DFT results

At the HSEsol level, MgScCu2 in Fm-3m (remark: without LO-TO splitting) shows an ω_max(Γ) of 278 cm^-1. According to MACE-MPA-0 (machine-learned potential), Ni2AgGe in P4/mmm, #123 (remark: without LO-TO splitting) has an ω_max(Γ) of 220 cm^-1. According to vdW-DF, GaBiCl6 in P312, #149 (remark: without LO-TO splitting) has an ω_max(Γ) of 257 cm^-1. According to PBEsol, CaRhNiGa2 in I-4m2 (remark: without LO-TO splitting) has an ω_max(Γ) of 269 cm^-1. According to SOGGA11, CsIrTe2 in P63/mmc, #194 (remark: without LO-TO splitting) has an ω_max(Γ) of 180 cm^-1. At the r2SCAN level, Ba2Rh2Zn in R-3m, #166 (remark: without LO-TO splitting) shows an ω_max(Γ) of 207 cm^-1. According to SevenNet-l3i5 (machine-learned potential), Au2PdCuIn2 in P-4m2 (remark: without LO-TO splitting) has an ω_max(Γ) of 159 cm^-1. At the PBEsol level, ordered Zn0.75Cd0.25S0.25Se0.5Te0.25 in P1, #1 (+1.6% strain applied along the [001] axis) (remark: without LO-TO splitting) shows an ω_max(Γ) of 287 cm^-1. At the PBEsol level, TaAgZnIn in P4mm, #99 (remark: without LO-TO splitting) shows an ω_max(Γ) of 202 cm^-1. According to HSE06, BaSnF6 in Fm-3m, #225 (remark: without LO-TO splitting) has an ω_max(Γ) of 604 cm^-1. At the HSE06 level, KRbLaYTe4 in P2/m, #10 (remark: without LO-TO splitting) shows an ω_max(Γ) of 166 cm^-1. According to EAM (force field), L10 NiFe in P4/mmm (+0.5% biaxial strain in the (110) plane) (remark: without LO-TO splitting) has an ω_max(Γ) of 497 cm^-1. According to r2SCAN, RbTaF6 in Fm-3m, #225 (+3% strain applied along the [111] axis) (remark: without LO-TO splitting) has an ω_max(Γ) of 692 cm^-1. According to PET-OMAD-S (machine-learned potential), ordered K2S0.5Se0.5 in R-3m, #166 (remark: without LO-TO splitting) has an ω_max(Γ) of 171 cm^-1. According to HSE06, CaAg4P2 in Cmmm, #65 (external pressure of 5 GPa) (remark: without LO-TO splitting) has an ω_max(Γ) of 460 cm^-1. At the r2SCAN level, BaPbBiTaO6 in Cm, #8 (remark: without LO-TO splitting) shows an ω_max(Γ) of 770 cm^-1. At the WC level, CsLiSnBr4Cl2 in C2, #5 (remark: without LO-TO splitting) shows an ω_max(Γ) of 311 cm^-1. According to MACE-MPA-0 (machine-learned potential), ordered CsNa0.5Li0.5ZnO2 in Cm, #8 (remark: without LO-TO splitting) has an ω_max(Γ) of 574 cm^-1. According to r2SCAN, ordered Cd0.4Zn0.6Se in I-4m2, #119 (remark: without LO-TO splitting) has an ω_max(Γ) of 229 cm^-1. According to PBEsol, AlGa2AsO7 in Cm (remark: without LO-TO splitting) has an ω_max(Γ) of 969 cm^-1. According to r2SCAN, Cs3RbTe2 in P-4m2 (remark: without LO-TO splitting) has an ω_max(Γ) of 80 cm^-1. At the HSE06 level, Ir2ZnGe in P4/mmm, #123 (remark: without LO-TO splitting) shows an ω_max(Γ) of 258 cm^-1. At the rVV10 level, ordered Si0.5Ge0.5Cl2 in Pmn21, #31 ((100) in-plane biaxial strain of +1%) (remark: without LO-TO splitting) shows an ω_max(Γ) of 571 cm^-1. At the PBEsol level, L1₂-ordered Pt3Ag ((001) in-plane biaxial strain of +2.4%) (remark: without LO-TO splitting) shows an ω_max(Γ) of 204 cm^-1. At the vdW-DF-C09 level, LuAl in Pm-3m, #221 (remark: without LO-TO splitting) shows an ω_max(Γ) of 247 cm^-1. According to r²SCAN+D4, Rb2Cs2ThO4 in C2/m (remark: without LO-TO splitting) has an ω_max(Γ) of 503 cm^-1. At the r²SCAN+D3(BJ) level, ordered Hf0.5Zr0.5Se1.5Te0.5 in P3m1, #156 (-2.25% strain along [1-100], no Poisson relaxation) (remark: without LO-TO splitting) shows an ω_max(Γ) of 259 cm^-1. At the PBEsol level, Au5Pd in P4/mmm, #123 (remark: without LO-TO splitting) shows an ω_max(Γ) of 185 cm^-1. According to PBEsol, HfAg in P4/nmm, #129 (remark: without LO-TO splitting) has an ω_max(Γ) of 166 cm^-1. According to HSE06, Rb3ClBr2 in P-3m1 (on the lattice of Cs3ClBr2) (remark: without LO-TO splitting) has an ω_max(Γ) of 108 cm^-1. According to r2SCAN, Cs4KCuO2Te in P4/mmm, #123 (remark: without LO-TO splitting) has an ω_max(Γ) of 605 cm^-1. At the HSE06 level, Mn2FeNi in Pmm2, #25 (external pressure of 2 GPa) (remark: without LO-TO splitting) shows an ω_max(Γ) of 335 cm^-1.